[r2SCAN] amorphous InGaZnO4 quenched at 3 K/ps, O atom (bonded to 1 Ga and 3 Zn; 3.05 Å from the defect) at an O vacancy holding two H (charge 0; as two H on metals; the missing O was bonded to 2 In, 1 Ga and 1 Zn; nearest metals Ga at 1.7 Å, Zn at 2.0 Å, In at 2.2 Å, In at 2.6 Å and Zn at 3.3 Å) (remark: not checked against measurements; a learned potential made the glass; with the core hole its sign may differ): initial-state O 1s binding-energy shift (relative to its element's mean in the defect-free film) = 0.29 eV, initial-state O 1s binding-energy shift (relative to the same atom without the defect) = 0.11 eV